monoclinic AsB4P2Sb (Cm, #8) / PET-MAD-S 1.6 (machine-learned potential) / wavenumber of the lowest-lying optical phonon at the Brillouin zone centre (negative if imaginary) 123.7 cm-1
Ag2SiS3 (Cmc21) / DFT-LDA / wavenumber of the lowest-lying optical phonon at the Brillouin zone centre (negative if imaginary) 32.22 cm-1
trigonal As2LaZn2 (P-3m1, #164) / GGA-PBEsol / wavenumber of the lowest-lying optical phonon at the Brillouin zone centre (negative if imaginary) 75.88 cm-1
rhombohedral PtTeY2 (R-3m, #166) / PET-MAD-S 1.6 (machine-learned potential) / wavenumber of the lowest-lying optical phonon at the Brillouin zone centre (negative if imaginary) 85.03 cm-1
Mn6CN2 (P-31m) / MACE-MPA-0 (machine-learned potential) / wavenumber of the lowest-lying optical phonon at the Brillouin zone centre (negative if imaginary) 96.18 cm-1
orthorhombic SSeTeZn3 (Imm2, #44) / PET-OMAD-S (machine-learned potential) / wavenumber of the lowest-lying optical phonon at the Brillouin zone centre (negative if imaginary) 52.84 cm-1
cubic La6NiSn2 (Fm-3m, #225) / GGA-PBEsol / wavenumber of the lowest-lying optical phonon at the Brillouin zone centre (negative if imaginary) 47.93 cm-1
tetragonal GaPdRuZr (I-4m2, #119) / GGA-PBEsol / wavenumber of the lowest-lying optical phonon at the Brillouin zone centre (negative if imaginary) 137.4 cm-1
tetragonal MgScY2 (P4/mmm, #123) / GGA-PBEsol / wavenumber of the lowest-lying optical phonon at the Brillouin zone centre (negative if imaginary) 85.65 cm-1
Zr3Fe (P4/mmm) / EAM (force field) / wavenumber of the lowest-lying optical phonon at the Brillouin zone centre (negative if imaginary) 123.0 cm-1
hexagonal B4FeTa (P6/mmm, #191) / GGA-PBEsol / wavenumber of the lowest-lying optical phonon at the Brillouin zone centre (negative if imaginary) 93.74 cm-1
hexagonal MoN3W2 (P-6m2, #187) / GGA-PBEsol / wavenumber of the lowest-lying optical phonon at the Brillouin zone centre (negative if imaginary) 86.25 cm-1
monoclinic C3Ti2W2 (C2/m, #12) / MACE-MPA-0 (machine-learned potential) / wavenumber of the lowest-lying optical phonon at the Brillouin zone centre (negative if imaginary) 126.0 cm-1
orthorhombic C4Mo3W (Pmn2_1, #31) / GGA-PBEsol / wavenumber of the lowest-lying optical phonon at the Brillouin zone centre (negative if imaginary) 140.3 cm-1
tetragonal Co3Ir2 (I4/mmm, #139) / GGA-PBEsol / wavenumber of the lowest-lying optical phonon at the Brillouin zone centre (negative if imaginary) 122.4 cm-1
ZrNiSi (P4/nmm) / PET-OMat-S (machine-learned potential) / wavenumber of the lowest-lying optical phonon at the Brillouin zone centre (negative if imaginary) 139.6 cm-1